L11 PtPd, (11-20) face, 8.4 Å film
functional: PBE
density of states within about 0.2 eV of the Fermi level: 2.057 states/eV per atom

γ-TeO2, (010) face, 7.7 Å film
functional: PBE
surface energy: 0.27 J/m²

ordered Hf0.5Zr0.5S1.5Te0.5 (Cm)
functional: PBE
remark: doubtful
density of states within about 0.2 eV of the Fermi level: 0.105 states/eV per atom

La4AgHgCu2Sb8 (I-42m)
functional: LDA
remark: doubtful
density of states within about 0.4 eV of the Fermi level: 0.216 states/eV per atom

Au3CuSn4 (P2/m)
functional: PET-OMAD-S (machine-learned potential)
formation energy: -0.17 eV per atom

Ba2SrTi3O9 (Pm), substitutional Sc on the Ti site (ScTi) (site 1 of 2), 1 in 6
functional: PBEsol
remark: doubtful: it includes the strain energy of another functional's geometry
substitution energy: 1.26 eV

NbVN2 (Pmm2), neutral interstitial O atom (O_i), 32-atom cell
functional: r2SCAN
density of states within about 0.4 eV of the Fermi level: 0.188 states/eV per atom

ordered Sn0.5Si0.5CO4 (Imm2)
functional: PW91
electron effective mass: 0.39 electron masses